[HSE06 hybrid DFT] YScCu2Ga2 (P-3m1): computed bandgap energy = 0.00 eV